According to HSE06 + SOC, holes in MgZnSnO4 (Imma) has a highest power factor over relaxation time (300 K) of 25 ×10¹⁰ W/(m K² s), a highest power factor over relaxation time (600 K) of 46 ×10¹⁰ W/(m K² s) and a highest power factor over relaxation time (900 K) of 54 ×10¹⁰ W/(m K² s). According to DFT (r2SCAN), MgPtIn₄ (Cmcm) has a field gradient Vzz (Pt) of -5.83 ×10²¹ V/m² and a field gradient's asymmetry (Pt) of 0.57. At the HSE06 + SOC level, the In₀.₂₅Al₀.₇₅N/In₀.₃₇₅Ga₀.₆₂₅N interface on a (0001) ZnO substrate (remark: the electron barrier from the first layer into the second missed its lab check) shows an electron barrier from the first layer into the second of -0.942 eV. According to DFT (r2SCAN), Pt₃CuB (R3̄m) has a field gradient Vzz (Pt) of -10.9 ×10²¹ V/m² and a field gradient's asymmetry (Pt) of 0.13. According to r²SCAN with HSE06 band edges, Au replacing Hf in monoclinic hafnium(IV) oxide (at the allowed chemical potentials that minimize its formation energy) has a formation energy with Fermi level at valence band top (charge 0) of 3.99 eV, a formation energy with Fermi level at valence band top (charge -1) of 5.23 eV, a formation energy with Fermi level at valence band top (charge -2) of 8.58 eV and a formation energy with Fermi level at valence band top (charge -3) of 12.40 eV. According to HSE06 + SOC, conduction electrons in CaPtGe₂ (Immm) has a highest power factor over relaxation time (600 K) of 1.4 ×10¹⁰ W/(m K² s). According to r²SCAN+rVV10, a CdGeAs₂(100)/SrTa₄O₁₁(112̄0) stack has a work of separation of 0.75 J/m² and an interface dipole of 0.43 eV. At the r²SCAN with HSE06 band edges level, an interstitial Na atom in tetragonal barium metatitanate (remark: By its imaginary polar vibration the perfect crystal would distort at 0 K, and these numbers are for the undistorted form) shows a transition level above valence band (+1/0) of 3.31 eV. According to r²SCAN with HSE06 band edges, Nb replacing Hf in Hf₃GeO₈ (I4̄2m) (crystallographic site 4d, (x, y, z) = (0, 0.5, 0.25)) (remark: further charges may be stable) has a classical barrier to nonradiative capture (hole capture at charge 0) of 2.67 eV. According to r²SCAN+rVV10, the 197Au Mössbauer resonance in CsAuAmSe₃ (Cmcm) has a quadrupole splitting (Au) of -1.12 mm/s, a field gradient Vzz (Au) of -10.6 ×10²¹ V/m² and a field gradient's asymmetry (Au) of 0.03. According to DFT (r2SCAN), Na2[B(OH)4]Cl (P4/nmm) (at 300 K) has a four phonon percent of heat carrying phonons scattering of 16 and a tunnelling percent of conductivity of 14. According to r²SCAN + SOC, YAl₃C₃ (P6₃/mmc) (remark: The undoped crystal's own electrons and holes change the coefficient by 10 μV/K or more up to 10¹⁸ per cm³ at 300 K, up to 10¹⁹ at 600 K and up to 10²⁰ at 900 K, and the second set's often at heavier doping and lower temperature too. Those values, of which some even have their sign reversed, hang on the gap, and on giving electrons and holes the same relaxation time. r2SCAN usually makes a gap too narrow. HSE06 gives these bands a gap of 0.60 eV) has a undoped Seebeck coefficient (c, 900 K) of 137 μV/K.